Computed values

| formula | symmetry | theory | result |
|---|---|---|---|
| 2H-LiTaS2 | P63/mmc | r²SCAN shifted to the HSE06 gap | n<sub>⊥c</sub> (λ = 589 nm) 4.67; n (E ∥ c, λ = 589 nm) 2.98 |
| Y<sub>6</sub>MnSi<sub>2</sub>S<sub>14</sub> | P3 | r²SCAN shifted to the HSE06 gap | n<sub>⊥c</sub> (λ = 589 nm) 2.64; n (E ∥ c, λ = 589 nm) 2.63 |
| EuFe<sub>4</sub>Cm<sub>3</sub>O<sub>12</sub> | Pm | r²SCAN+U shifted to the HSE06 gap | refractive index for 589 nm light polarised at an angle of 4° to the b-axis 2.43; refractive index n for 589 nm light polarised at 28° to the c axis 2.46; n (λ = 589 nm, E at 28° to a) 2.49 |
| Rb3PdF5 | P4/mbm | r²SCAN shifted to the HSE06 gap | n<sub>⊥c</sub> (λ = 589 nm) 1.52; n (E ∥ c, λ = 589 nm) 1.54 |
| CH<sub>4</sub>CsN<sub>3</sub> | Pnma | r²SCAN+rVV10 shifted to the HSE06 gap | RI at 589 nm (along a) 1.73; b-axis refractive index at 589 nm 1.87; n (E ∥ c, λ = 589 nm) 1.74 |
| Rb6H4S | Cmcm | r²SCAN+rVV10 shifted to the HSE06 gap | RI at 589 nm (along a) 1.74; b-axis refractive index at 589 nm 1.77; n (E ∥ c, λ = 589 nm) 1.76 |
| C10H13Cl2N3O4 | P-1 | r²SCAN+rVV10 shifted to the HSE06 gap | refractive index for 589 nm light polarised at an angle of 41° to the b-axis 1.57; n (λ = 589 nm, E at 45° to a) 1.85; n (λ = 589 nm, E at 46° to a) 1.92 |
| Bi<sub>2</sub>MgS<sub>4</sub> | R-3m | r²SCAN shifted to the HSE06 gap + SOC | n<sub>⊥c</sub> (λ = 589 nm) 3.91; n (E ∥ c, λ = 589 nm) 3.72 |
| MgCoP<sub>2</sub>O<sub>7</sub> | P-1 | r²SCAN+U shifted to the HSE06 gap | principal refractive index at 589 nm (axis nearly normal to the ab plane) 1.64; refractive index for 589 nm light polarised at an angle of 24° to the b-axis 1.67; n (λ = 589 nm, E at 13° to a) 1.68 |
| (O<sub>2</sub>)ZrF<sub>5</sub> | Cmmm | r²SCAN+rVV10 shifted to the HSE06 gap | RI at 589 nm (along a) 1.51; b-axis refractive index at 589 nm 1.28; n (E ∥ c, λ = 589 nm) 1.33 |
| PmCl<sub>2</sub>F | R3m | r²SCAN+rVV10 shifted to the HSE06 gap | n<sub>⊥c</sub> (λ = 589 nm) 1.83; n (E ∥ c, λ = 589 nm) 1.77 |
| C<sub>4</sub>H<sub>8</sub>F<sub>4</sub>MoN<sub>2</sub>O<sub>4</sub>Zn | P3<sub>1</sub>21 | r²SCAN+rVV10 shifted to the HSE06 gap | n<sub>⊥c</sub> (λ = 589 nm) 1.72; n (E ∥ c, λ = 589 nm) 1.77 |
| SrAl<sub>2</sub>As<sub>2</sub>O<sub>7</sub> | R32 | r²SCAN shifted to the HSE06 gap | n<sub>⊥c</sub> (λ = 589 nm) 1.78; n (E ∥ c, λ = 589 nm) 1.69 |
| K<sub>3</sub>La<sub>2</sub>BiS<sub>6</sub> | C2/m | r²SCAN shifted to the HSE06 gap + SOC | n(589 nm, E ⊥ ab) 2.37; b-axis refractive index at 589 nm 2.60; RI at 589 nm (along a) 2.60 |
| SrGa<sub>2</sub>Se<sub>4</sub> | Cccm | r²SCAN+rVV10 shifted to the HSE06 gap | RI at 589 nm (along a) 2.71; b-axis refractive index at 589 nm 2.48; n (E ∥ c, λ = 589 nm) 2.48 |
| Cs4CeO4 | C2/m | r²SCAN+rVV10 shifted to the HSE06 gap | n (λ = 589 nm, E at 12° to a) 1.96; b-axis refractive index at 589 nm 2.01; refractive index n for 589 nm light polarised at 43° to the c axis 2.06 |
| Cs<sub>2</sub>CoPd<sub>3</sub>F<sub>12</sub> | P-1 | r²SCAN+U shifted to the HSE06 gap | n (λ = 589 nm, E at 10° to a) 2.01; refractive index n for 589 nm light polarised at 25° to the c axis 2.23; refractive index for 589 nm light polarised at an angle of 38° to the b-axis 2.64 |
| CaZn2(O2)(PO4)2 | C2/c | r²SCAN shifted to the HSE06 gap | refractive index n for 589 nm light polarised at 32° to the c axis 1.58; n (λ = 589 nm, E at 51° to a) 1.61; b-axis refractive index at 589 nm 1.61 |
| Pb12Ta9O20F29 | I4/m | r²SCAN shifted to the HSE06 gap | n<sub>⊥c</sub> (λ = 589 nm) 1.95; n (E ∥ c, λ = 589 nm) 2.01 |
| Fe(IO3)3 | P63 | r²SCAN shifted to the HSE06 gap | n<sub>⊥c</sub> (λ = 589 nm) 2.13; n (E ∥ c, λ = 589 nm) 1.94 |
| CsK<sub>2</sub>TcO<sub>4</sub> | I-42m | r²SCAN shifted to the HSE06 gap | n<sub>⊥c</sub> (λ = 589 nm) 1.84; n (E ∥ c, λ = 589 nm) 1.79 |
| Na<sub>8</sub>As<sub>2</sub>Po | Immm | r²SCAN shifted to the HSE06 gap + SOC | RI at 589 nm (along a) 2.99; b-axis refractive index at 589 nm 3.11; n (E ∥ c, λ = 589 nm) 3.08 |
| Mn<sub>5</sub>SnCl<sub>12</sub> | C2/m | r²SCAN+U+rVV10 shifted to the HSE06 gap | n(589 nm, E ⊥ ab) 1.89; b-axis refractive index at 589 nm 1.96; RI at 589 nm (along a) 1.96 |
| K<sub>6</sub>O<sub>2</sub>BrCl | Cmmm | r²SCAN+rVV10 shifted to the HSE06 gap | RI at 589 nm (along a) 1.69; b-axis refractive index at 589 nm 1.69; n (E ∥ c, λ = 589 nm) 1.68 |
| Tl<sub>2</sub>PdBr<sub>3</sub>F | Amm2 | r²SCAN+rVV10 shifted to the HSE06 gap | RI at 589 nm (along a) 2.09; b-axis refractive index at 589 nm 2.43; n (E ∥ c, λ = 589 nm) 2.34 |
| BaCaMgTe<sub>3</sub> | Cmcm | r²SCAN+rVV10 shifted to the HSE06 gap | RI at 589 nm (along a) 2.63; b-axis refractive index at 589 nm 2.62; n (E ∥ c, λ = 589 nm) 2.64 |
| RuMo<sub>2</sub>Se<sub>4</sub> | P-1 | r²SCAN shifted to the HSE06 gap | refractive index n for 589 nm light polarised at 42° to the c axis 3.98; refractive index for 589 nm light polarised at an angle of 38° to the b-axis 4.20; n (λ = 589 nm, E at 20° to a) 4.50 |
| RbYCuBr<sub>5</sub> | C2/c | r²SCAN+rVV10 shifted to the HSE06 gap | refractive index n for 589 nm light polarised at 25° to the c axis 1.84; n (λ = 589 nm, E at 46° to a) 1.89; b-axis refractive index at 589 nm 1.90 |
| GaSiS<sub>3</sub> | P-31m | r²SCAN+rVV10 shifted to the HSE06 gap | n<sub>⊥c</sub> (λ = 589 nm) 3.02; n (E ∥ c, λ = 589 nm) 2.56 |
| Tl<sub>2</sub>NiI<sub>2</sub>Cl<sub>2</sub> | Fmmm | r²SCAN+U+rVV10 shifted to the HSE06 gap | RI at 589 nm (along a) 2.22; b-axis refractive index at 589 nm 2.65; n (E ∥ c, λ = 589 nm) 2.40 |
| PdNpBr<sub>6</sub> | C2/m | r²SCAN+rVV10 shifted to the HSE06 gap | b-axis refractive index at 589 nm 2.38; refractive index n for 589 nm light polarised at 21° to the c axis 2.45; n (λ = 589 nm, E at 54° to a) 2.50 |
| KHICl | Pm | r²SCAN+rVV10 shifted to the HSE06 gap | n (λ = 589 nm, E at 34° to a) 1.59; b-axis refractive index at 589 nm 1.60; refractive index n for 589 nm light polarised at 44° to the c axis 1.80 |